Simulation summary

crystal & space group & system & theory & volume per atom [Å^3/atom] \\
\hline
Hf2W3Mn & R-3m & - & SCAN & 16.6 \\
MgCd₂Te₃ & #6 & - & r2SCAN & 34.8 \\
MgSc₂In & #123 & - & HSE06 & 22.5 \\
WRh₆Sn & #123 & - & PET-OMat-S (machine-learned potential) & 14.9 \\
CdHg2ZnTe2S2 & Amm2 & - & HISS & 28.2 \\
SrCdZn₂Si₂ & #164 & - & LDA & 19.1 \\
Ga6P3SbAs2 & Cm & - & r2SCAN+D3(BJ)-ATM & 22.1 \\
SrMgS2O8 & R-3 & +3% biaxial strain in the (0001) plane & HSE06 & 12.4 \\
Hf₃NbAl₂C₂ & #156 & - & HSE06 & 16.0 \\
Sn₃Pb₅O₁₂ & #1 & - & r2SCAN+rVV10 & 14.6 \\
Ag2Ga2GeO6 & C2/m & at 9 GPa & r2SCAN & 11.4 \\
Nb₂WTiC₄ & #8 & - & HSE06 & 10.9 \\